DFT results

clean Ru(0001) compared with amorphous Ta₂O₅ with an OH density of 4.7 nm⁻², initial uptake of tricarbonyl(trimethylenemethane)ruthenium after the inhibitor 3-hexyne (100 Pa; a full layer wherever it stays), precursor supplied at 10 Pa by transition-state theory on rev-vdW-DF2//r2SCAN+rVV10 (no better than guessing on published processes) (remark: this method missed its lab check on sticking probabilities; first steps on ideal surfaces, not a film's selectivity; one patch of a glass that a learned potential made; the limits are for a further step that takes 1 s or no time; the slab has a lower form; this approach missed its lab check on selectivity; uptake on Ru(0001) is rough; uptake on Ta2O5 may be too low) → lower bound on the uptake rate on Ru(0001) relative to that on Ta₂O₅ at 150 °C, as log10 -16.7, lower bound on the uptake rate on Ru(0001) relative to that on Ta₂O₅ at 250 °C, as log10 -13.6, lower bound on the uptake rate on Ru(0001) relative to that on Ta₂O₅ at 350 °C, as log10 -11.5, upper limit of log10 of the uptake rate on Ru(0001) over that on Ta₂O₅ at 150 °C -13.7, upper limit of log10 of the uptake rate on Ru(0001) over that on Ta₂O₅ at 250 °C -8.6, upper limit of log10 of the uptake rate on Ru(0001) over that on Ta₂O₅ at 350 °C -6.1